1. LN-type zinc metastannate: PBEsol Hill shear modulus 76.53 GPa, aggregate Young's modulus Y (VRH) 201.5 GPa, C11 313.6 GPa, C12 150.3 GPa, C13 122.3 GPa, C33 249.5 GPa
2. Co2CuPtNi3 (P-1): EAM (force field) Hill shear modulus 68.08 GPa, aggregate Young's modulus Y (VRH) 182.0 GPa, ω_max(Γ) of the simulation cell 301.2 cm-1, mixing energy relative to Co2Pt2Ni3 and Co2Cu2Ni3 in the C2/m structure -13.11 meV atom⁻¹, ν (Hill average) 0.337, longitudinal wave speed c_L in a polycrystal 4.897 km/s
3. triclinic Ni2Cu13 (P-1): PET-OMat-S (machine-learned potential) Hill shear modulus 55.44 GPa, aggregate Young's modulus Y (VRH) 148.3 GPa, ν (Hill average) 0.337, longitudinal wave speed c_L in a polycrystal 5.012 km/s, S-wave velocity of the polycrystalline material 2.483 km/s, θ_D^el 366.4 K
4. hexagonal Zr4GaC2P (P-6m2): PET-OMAD-S (machine-learned potential) Hill shear modulus 92.18 GPa, aggregate Young's modulus Y (VRH) 226.8 GPa, C11 252.3 GPa, C12 88.66 GPa, C13 83.87 GPa, C33 245.4 GPa
5. Ta10BiSb (C2/m): SevenNet-l3i5 (machine-learned potential) (remark: doubtful: it relaxed to a cell whose proportions differ from the given one's by over 8%) Hill shear modulus 21.48 GPa, aggregate Young's modulus Y (VRH) 61.98 GPa, ω_max(Γ) of the simulation cell 192.8 cm-1, mixing energy relative to Ta5Bi and Ta5Sb in the Cmmm structure 2.826 meV atom⁻¹, ν (Hill average) 0.443, longitudinal wave speed c_L in a polycrystal 3.660 km/s
6. monoclinic SrMg5Te5Se (Cm): PET-OMAD-S+D3(BJ) (machine-learned potential) Hill shear modulus 31.46 GPa, aggregate Young's modulus Y (VRH) 78.66 GPa, ω_max(Γ) of the simulation cell 277.8 cm-1, mixing energy relative to SrMg5Te6 and SrMg5Se6 in the C2/m structure 8.116 meV atom⁻¹, ν (Hill average) 0.250, longitudinal wave speed c_L in a polycrystal 4.303 km/s
7. Ti3WAl2C2 (P3m1): MACE-MPA-0 (machine-learned potential) Hill shear modulus 107.4 GPa, aggregate Young's modulus Y (VRH) 266.8 GPa, C11 318.1 GPa, C12 120.0 GPa, C13 93.56 GPa, C33 304.4 GPa
8. trigonal Pb6Se5Te (P-3m1): PET-OMAD-S (machine-learned potential) Hill shear modulus 21.70 GPa, aggregate Young's modulus Y (VRH) 56.30 GPa, C11 75.37 GPa, C12 24.55 GPa, C13 39.51 GPa, C33 58.75 GPa
9. rhombohedral CuAg3Al3 (R3): PET-MAD-S 1.6 (machine-learned potential) Hill shear modulus 26.68 GPa, aggregate Young's modulus Y (VRH) 72.92 GPa, C11 127.3 GPa, C12 72.04 GPa, C13 74.70 GPa, C33 123.6 GPa
10. monoclinic ordered Mg0.25Zn0.5Hg0.25Se0.5Te0.5 (Pm): r2SCAN Hill shear modulus 19.20 GPa, aggregate Young's modulus Y (VRH) 50.88 GPa, ω_max(Γ) of the simulation cell 281.9 cm-1, mixing energy relative to Zn3HgSe2Te2 and Mg3HgSe2Te2 in the Amm2 structure 10.31 meV atom⁻¹, ν (Hill average) 0.325, longitudinal wave speed c_L in a polycrystal 3.619 km/s
11. Sr2PdAg3Zn4 (P-4m2): PET-OMAD-S (machine-learned potential) Hill shear modulus 12.43 GPa, aggregate Young's modulus Y (VRH) 34.96 GPa, C11 83.44 GPa, C12 39.26 GPa, C13 62.15 GPa, C33 77.71 GPa
12. monoclinic AgZnInTe3 (Cm): PET-OMat-S (machine-learned potential) Hill shear modulus 14.41 GPa, aggregate Young's modulus Y (VRH) 38.29 GPa, ν (Hill average) 0.329, longitudinal wave speed c_L in a polycrystal 3.179 km/s, S-wave velocity of the polycrystalline material 1.605 km/s, θ_D^el 166.7 K
13. orthorhombic Ba3In2Sn3 (Cmcm): PET-MAD-S 1.6 (machine-learned potential) Hill shear modulus 16.29 GPa, aggregate Young's modulus Y (VRH) 41.61 GPa, ν (Hill average) 0.277
14. monoclinic Sr2SI2 (C2/m): PET-OMAD-S+D3(BJ) (machine-learned potential) Hill shear modulus 13.00 GPa, aggregate Young's modulus Y (VRH) 33.11 GPa, ν (Hill average) 0.273
15. trigonal barium metatantalate (P-31m): MACE-MPA-0+D3(BJ) (machine-learned potential) Hill shear modulus 40.54 GPa, aggregate Young's modulus Y (VRH) 105.9 GPa, C11 218.0 GPa, C12 112.9 GPa, C13 41.99 GPa, C33 95.95 GPa
16. Co12Ni3Pd (P-6m2): PET-OMat-S (machine-learned potential) Hill shear modulus 90.48 GPa, aggregate Young's modulus Y (VRH) 230.5 GPa, C11 304.4 GPa, C12 117.6 GPa, C13 86.75 GPa, C33 336.3 GPa
17. triclinic CaLa2RhS2O4 (P-1): SevenNet-0 (machine-learned potential) Hill shear modulus 35.59 GPa, aggregate Young's modulus Y (VRH) 92.75 GPa, ω_max(Γ) of the simulation cell 486.1 cm-1, ν (Hill average) 0.303, longitudinal wave speed c_L in a polycrystal 4.881 km/s, S-wave velocity of the polycrystalline material 2.594 km/s
18. orthorhombic CsRbAgP (Ama2): HSE06 Hill shear modulus 7.23 GPa, aggregate Young's modulus Y (VRH) 19.24 GPa, ν (Hill average) 0.331, longitudinal wave speed c_L in a polycrystal 2.558 km/s, S-wave velocity of the polycrystalline material 1.285 km/s, θ_D^el 132.6 K
19. Pb4SnSe2Te3 (C2/m): SevenNet-l3i5 (machine-learned potential) Hill shear modulus 21.49 GPa, aggregate Young's modulus Y (VRH) 54.94 GPa, C11 68.95 GPa, C12 23.23 GPa, C13 32.58 GPa, C33 57.06 GPa
20. orthorhombic Hf2NbAl (Cmcm): PET-OMAD-S (machine-learned potential) Hill shear modulus 49.52 GPa, aggregate Young's modulus Y (VRH) 130.1 GPa, ν (Hill average) 0.313, longitudinal wave speed c_L in a polycrystal 4.174 km/s, S-wave velocity of the polycrystalline material 2.176 km/s, θ_D^el 272.0 K
21. tetragonal Hf2TiNbN4 (I-4m2): MACE-MPA-0 (machine-learned potential) Hill shear modulus 114.4 GPa, aggregate Young's modulus Y (VRH) 301.8 GPa, C11 523.2 GPa, C12 154.0 GPa, C13 157.5 GPa, C33 518.1 GPa
22. cubic NiSbTe (P213): MACE-MPA-0 (machine-learned potential) Hill shear modulus 42.06 GPa, aggregate Young's modulus Y (VRH) 106.3 GPa, C11 142.0 GPa, C12 41.26 GPa, C44 37.28 GPa, ν (Hill average) 0.263
23. Y2Pd2Au (P4/mbm): PET-OMAD-S (machine-learned potential) Hill shear modulus 32.03 GPa, aggregate Young's modulus Y (VRH) 86.71 GPa, C11 132.6 GPa, C12 90.11 GPa, C13 79.41 GPa, C33 127.5 GPa
24. rhombohedral Pt3SO3 (R-3c): SevenNet-l3i5 (machine-learned potential) Hill shear modulus 25.33 GPa, aggregate Young's modulus Y (VRH) 72.26 GPa, ω_max(Γ) of the simulation cell 563.6 cm-1, ν (Hill average) 0.426, longitudinal wave speed c_L in a polycrystal 4.224 km/s, S-wave velocity of the polycrystalline material 1.513 km/s